Simulation summary

According to rev-vdW-DF2, the reaction Ru(EtCp)(dmpd)* → Ru(CH3C(CH)CHC(CH2)CH3)(EtCp)* + H* on Ru(10-15) precovered with 1.2 (EtCp) per nm² (1.69 nm² cell, dmpd: 2,4-dimethylpentadienyl) has a length of the breaking C-H bond in the transition state of 1.45 Å, a transition-state imaginary-mode wavenumber with immobile slab atoms, sign dropped of 836 cm^-1, a q_Bader(ads) at the TS of -0.42 e and a ΔZPE‡ (forward) of -0.10 eV.

At the rev-vdW-DF2 level, the reaction (EtCp)* → cyclo[C(CHCH3)CHCHCHCH]* + H* on Ni/Si-terminated NiSi(010) (axes b < a < c) shows a length of the breaking C-H bond in the transition state of 1.53 Å, a transition-state imaginary-mode wavenumber with immobile slab atoms, sign dropped of 711 cm^-1, a q_Bader(ads) at the TS of -1.48 e and a ΔZPE‡ (forward) of -0.18 eV.

According to rev-vdW-DF2, the reaction CH3CH2I* → CH3CHI* + H* on Ir(111) precovered with 2.9 CH2CHCH2 per nm² (1.03 nm² cell) (remark: the layer rearranges into a higher form than its reference, and a lower one may exist) has a length of the breaking C-H bond in the transition state of 1.30 Å, a transition-state imaginary-mode wavenumber with immobile slab atoms, sign dropped of 344 cm^-1, a q_Bader(ads) at the TS of 0.19 e and a ΔZPE‡ (forward) of -0.11 eV.

At the rev-vdW-DF2 level, the reaction Rh(CH2CHCH2)(CO)2* → Rh(CH2CHCH)(CO)2* + H* on Rh(211) precovered with 7.5 CO per nm² (1.07 nm² cell) (remark: the barrier may be too high, as the path starts above the reactants' lowest state; the layer rearranges into a higher form than its reference, and a lower one may exist) shows a length of the breaking C-H bond in the transition state of 1.62 Å, a transition-state imaginary-mode wavenumber with immobile slab atoms, sign dropped of 736 cm^-1, a q_Bader(ads) at the TS of 0.02 e and a ΔZPE‡ (forward) of -0.14 eV.

At the rev-vdW-DF2 level, CH3CHCH2NCH3* → CH3CHCHNCH3* + H* on Al/Cu-terminated θ-CuAl2(101) shows a length of the breaking C-H bond in the transition state of 1.60 Å, a transition-state imaginary-mode wavenumber with immobile slab atoms, sign dropped of 794 cm^-1, a q_Bader(ads) at the TS of -1.33 e and a ΔZPE‡ (forward) of -0.19 eV.